C dangling bond with three Si neighbors and an added F atom near the polar 4H-SiC/SiO₂ interface in model 3, 0.9 Å deep in 4H-SiC, interface 2, C-face (0001̄) 4H-SiC/SiO₂ by r²SCAN (remark: one site in one model; the site was built around H, so may be tight; a lower structure may be missing; not checked against measurements) -> E_b (positive = bound) vs. F_i at 7.1 Å depth in 4H-SiC, E_F = E_VBM of 4H-SiC 3.96 eV, E_bind(F) w.r.t. F_i 7.1 Å into 4H-SiC, positive if bound, E_F = E_midgap of 4H-SiC 3.76 eV, energy to release F into an interstitial site 7.1 Å into 4H-SiC, Fermi level at the 4H-SiC conduction-band minimum 1.26 eV